DFT results

[optB86b-vdW] bilayer of MoSiGeN4 (N-Si-N-Mo-N-Ge-N from the bottom) on WSi2N4 in AbBcBbA CbBaBbC stacking, stacking notation starts at the bottom, capitals mark anions, common in-plane lattice imposed on the layers (remark: not checked against measurements): energy above the AbBcBbA BaAcAaB stacking = 42.88 meV per unit cell, interlayer separation measured between the facing planes of atoms = 3.118 Å, electrostatic potential step Δφ across the slab (vacuum above minus below) = -566.3 mV, rigid-layer shear (C) mode frequency = 8.1 cm⁻¹, LB mode frequency (rigid-layer approximation) = 26.9 cm⁻¹
[rev-vdW-DF2] bilayer of MoSiGeN4 (N-Si-N-Mo-N-Ge-N from the bottom) on MoSi2N4 in AbBcBbA AcCbCcA stacking, stacking notation starts at the bottom, capitals mark anions, common in-plane lattice imposed on the layers (remark: not checked against measurements): energy above the AbBcBbA BaAcAaB stacking = 78.39 meV per unit cell, interlayer separation measured between the facing planes of atoms = 3.475 Å, electrostatic potential step Δφ across the slab (vacuum above minus below) = -572.5 mV